We ran PET-OMat-S (machine-learned potential) on TiNbRu₂ (space group No. 123) and found that its G_VRH is 80.82 GPa, its aggregate Young's modulus Y (VRH) is 215.7 GPa, its elastic stiffness c11 is 341.3 GPa, its elastic stiffness c12 is 136.1 GPa, its elastic stiffness c13 is 174.0 GPa and its elastic stiffness c33 is 302.1 GPa.
We ran r²SCAN+D3(BJ) on Hg₂ZnSTe₂ (space group No. 156) and found that its G_VRH is 12.29 GPa, its aggregate Young's modulus Y (VRH) is 33.94 GPa, its elastic stiffness c11 is 59.94 GPa, its elastic stiffness c12 is 39.29 GPa, its elastic stiffness c13 is 35.79 GPa and its elastic stiffness c33 is 90.77 GPa.
When fluorite-type BaBr₂ is calculated with DFT (PBEsol), the G_VRH is 10.46 GPa, the aggregate Young's modulus Y (VRH) is 27.91 GPa, the elastic stiffness c11 is 49.10 GPa, the elastic stiffness c12 is 17.68 GPa and the elastic stiffness c44 is 7.92 GPa.
When Mg₃ZnGe₂O₈ (space group No. 166) is calculated with MACE-MPA-0 (machine-learned potential), the G_VRH is 84.70 GPa, the aggregate Young's modulus Y (VRH) is 215.5 GPa, the elastic stiffness c11 is 278.5 GPa, the elastic stiffness c12 is 103.6 GPa, the elastic stiffness c13 is 91.98 GPa and the elastic stiffness c33 is 288.0 GPa.
We ran SevenNet-0 (machine-learned potential) on Cd7HgSe8 (space group Cm) and found that its G_VRH is 11.93 GPa and its aggregate Young's modulus Y (VRH) is 32.81 GPa.
When CsCl-type CsAu (space group Pm-3m) is calculated with DFT-LDA, the G_VRH is 9.17 GPa, the aggregate Young's modulus Y (VRH) is 24.07 GPa, the elastic stiffness c11 is 27.28 GPa, the elastic stiffness c12 is 18.49 GPa and the elastic stiffness c44 is 14.93 GPa.
When Cs₄NiAs₂Cl₁₂ (space group No. 166) is calculated with SevenNet-0 (machine-learned potential), the G_VRH is 4.03 GPa, the aggregate Young's modulus Y (VRH) is 10.63 GPa, the elastic stiffness c11 is 18.89 GPa, the elastic stiffness c12 is 7.58 GPa, the elastic stiffness c13 is 4.86 GPa and the elastic stiffness c33 is 16.92 GPa.
When In₅PAs₄ (space group No. 160) is calculated with PBE+D4 (remark: doubtful), the G_VRH is 25.40 GPa, the aggregate Young's modulus Y (VRH) is 66.20 GPa, the elastic stiffness c11 is 95.04 GPa, the elastic stiffness c12 is 40.63 GPa, the elastic stiffness c13 is 32.46 GPa and the elastic stiffness c33 is 103.9 GPa.